| Formula | Space group | System | Functional | Remark | Result |
|---|---|---|---|---|---|
| chalcopyrite CuBSe<sub>2</sub> | No. 122 | I<sub>Se</sub> center, 1 in every 16 substituted | PBE0 | - | calculated widest gap near the Fermi level 1.671 eV; calculated gap between filled and empty levels 1.671 eV; net spin moment of the cell 1 μB; largest spin moment on one atom 0.230 μB |
| Ba6IrPtAu2 | R3 | neutral Pt interstitial, 30-atom cell | HSE | - | density of states within about 0.4 eV of the Fermi level 0.511 states/eV per atom |
| AlMnY<sub>3</sub>S<sub>7</sub> | No. 173 | Bi<sub>S</sub> center (site 3 of 3), 1 in every 14 substituted | N12 | not the ground state; doubtful: the moment doesn't fit the electron count, so bands are partly filled on this k-mesh | calculated gap between filled and empty levels 0.000 eV |
| BaCdOS | - | (11-20) film, about 8 Å thick (on the ordered crystal's own axes), with Ca for the outermost Ba | HSE | - | electron affinity 2.77 eV |
| ScNi2Sb | Fm-3m | (110) surface, 4.4 Å film | r²SCAN | doubtful: it includes the strain energy of another functional's geometry | surface energy 1.12 J/m² |
| InLaOSe<sub>2</sub> | No. 39 | neutral V<sub>Se</sub> center (next to 1 In), supercell size: 30 atoms, reference: pure elements | SG4 | doubtful: it includes the strain energy of another functional's geometry | formation energy 1.50 eV |
| PdRuAs | No. 216 | neutral V<sub>Pd</sub> center, supercell of 48 atoms | GGA-PBEsol | - | density of states within about 0.4 eV of the Fermi level 0.552 states/eV per atom |
| CuRuSr<sub>2</sub>O<sub>6</sub> | No. 146 | - | SevenNet-l3i5 (machine-learned potential) | doubtful | volume 12.4 Å³ per atom |
| Ga4NP2As | P3m1 | neutral Ga-on-As antisite, 32-atom cell, from the pure elements | vdW-DF-C09 | doubtful: it includes the strain energy of another functional's geometry | formation energy 1.21 eV |
| Al<sub>4</sub>GaAsSb<sub>4</sub>(100) surface | No. 44 | thickness t = 4.3 Å | HSEsol | doubtful: it includes the strain energy of another functional's geometry | surface energy 0.57 J/m² |
| In<sub>6</sub>CuSb<sub>2</sub>(10-10) surface | No. 189 | thickness t = 6.8 Å | r²SCAN | - | surface energy 0.31 J/m² |
| Ru<sub>7</sub>Mo<sub>3</sub>Nb<sub>4</sub> | No. 10 | Ta<sub>Mo</sub> center (8-fold site), 1 in every 6 substituted | r2SCAN+SOC | - | density of states within about 0.4 eV of the Fermi level 0.618 states/eV per atom |
| Al<sub>3</sub>Au<sub>2</sub>Y<sub>3</sub> | No. 189 | - | DFT-LDA | doubtful: it includes the strain energy of another functional's geometry | formation energy -0.64 eV per atom |
| TaS<sub>2</sub> | No. 8 | - | vdW-DF-cx | - | density of states within about 0.4 eV of the Fermi level 0.523 states/eV per atom |
| BiY<sub>4</sub>As<sub>2</sub>Se | No. 10 | neutral Y<sub>Bi</sub> center, supercell of 32 atoms | r²SCAN | - | mean outward shift of the defect site's first shell of neighbours 0.155 Å; largest shift of a host atom 0.175 Å |
| Zr2TiSiO8 | Pm | - | SevenNet-0 (machine-learned potential) | - | formation energy -2.93 eV per atom |